Simulation summary

Crystal	Symmetry	System	Functional	Remark	Result	expt.
Cs4KRb3Hg4Te4	P222	-	hybrid DFT (HSE06)	-	theoretical bandgap energy 2.45 eV	-
C54 RuAl2	-	aluminum-site sodium, 1/32 substitution	r²SCAN+rVV10+SOC	-	energy of substitution 3.98 eV	-
tin(II) bromide (SnBr2)	P-3m1	2D form, 1 monolayer	DFT-LDA	-	theoretical Eg^dir 2.550 eV	bulk SnBr2 (Pnma): band gap 3.4 eV
HfAg3	P4/nmm	neutral hafnium-site vacancy, supercell of 32 atoms	DFT (PBEsol)	-	electronic density of states near the Fermi level (within about 0.4 eV) 0.482 states/eV per atom	-
NiCuAg5Zn	Pmmm	-	DFT-LDA	doubtful: it includes the strain energy of another functional's geometry	E_mix (ref. NiCu6Zn and NiAg6Zn, both P4/mmm) 36.44 meV atom⁻¹	-
zinc-blende CdS	F-43m	Ge substituting for S, 1 in 16	hybrid DFT (HSE06)	doubtful: the run may have ended in a false, metastable or unconverged electronic or spin state	theoretical largest spacing between adjacent energy levels near the Fermi level 0.553 eV; theoretical energy gap between occupied and unoccupied states 0.132 eV	undoped CdS (sphalerite, F-43m): band gap 2.42 eV (298 K)
C11b Ti2Pd	-	palladium-site iron, 1/9 substitution	hybrid DFT (HSE06)	doubtful	energy of substitution 2.23 eV	-
Pd4Se	Fdd2	-	PET-OMAD-S (machine-learned potential)	-	volume 15.4 Å³/atom	-
Hg2Mg3ZnSSe5	Cm	-	hybrid DFT (HSE06)	-	formation energy -0.94 eV/atom	-
Sr3Zn3Al	P-1	neutral strontium-site vacancy (15-fold site), 28-site supercell, all Δμ = 0 relative to the elemental phases	hybrid DFT (HSE06)	doubtful: it includes the strain energy of another functional's geometry	E_f 2.03 eV	-
MoPd2Au2	P-3m1	(10-10) surface, 9.7 Å film	DFT (r2SCAN)	-	mean distance to the closest neighbouring atom 2.680 Å; film thickness (nucleus to nucleus) 8.807 Å; smallest interatomic separation 2.457 Å	-
VCo2Ni(0001) surface	R-3m	film thickness 17.9 Å	DFT (r2SCAN)	doubtful	vacuum work function 5.06 eV	-
Cu2ZnI4(101) surface	I-42m	film thickness 21.3 Å	hybrid DFT (HSE06)	-	valence band maximum below the vacuum level 6.21 eV	-
Sc4Co3Ga	P4/mmm	-	rMS-RPBEl	-	net magnetization 0.15 Bohr magnetons per atom	-
Li9NS3	Pm-3m	lithium-site cadmium (8-fold site), 1/36 substitution	r²SCAN+rVV10	-	total spin moment per cell 1 Bohr magnetons; maximum spin magnetic moment on a single atom 0.103 Bohr magnetons	-
MnAu5Cu	P4/mmm	-	DFT (PBEsol)	-	electronic density of states near the Fermi level (within about 0.4 eV) 0.327 states/eV per atom; maximum spin magnetic moment on a single atom 4.228 Bohr magnetons	-